Simulation summary

YAlO₃ (space group No. 146); DFT-PBE (remark: doubtful); hole conductivity effective mass (directional harmonic mean): 1.226 m₀
Ga8SnGeO16 (space group P-1), -3% biaxial strain in the (010) plane, other dimensions held; SCAN (remark: doubtful); hole conductivity effective mass (directional harmonic mean): 3.064 m₀
AlB₃N₄ (space group No. 44), external pressure of 6 GPa; PBE+D3(BJ) (remark: doubtful); hole conductivity effective mass (directional harmonic mean): 1.112 m₀
YSc₄GaN₆ (space group No. 5); DFT-PBEsol; hole conductivity effective mass (directional harmonic mean): 0.382 m₀
K₂NaGaAs₂ (space group No. 72), -3% equibiaxial strain in (001), other strain components zero; SCAN (remark: doubtful); hole conductivity effective mass (directional harmonic mean): 0.503 m₀
Sc₂ZrN₂S₂ (space group No. 187); RPBE; hole conductivity effective mass (directional harmonic mean): 0.261 m₀
ordered Mg₀.₅Zn₀.₅O (space group No. 8), +3% [001] uniaxial strain; DFT-PBE; hole conductivity effective mass (directional harmonic mean): 0.904 m₀; energy relative to the unstrained structure: 3.991 meV atom⁻¹; uniaxial stress σ (positive in tension): 3.564 GPa
NaLiNb₂O₆ (space group No. 146), -3% [0001] uniaxial strain; DFT (LDA); hole conductivity effective mass (directional harmonic mean): 2.914 m₀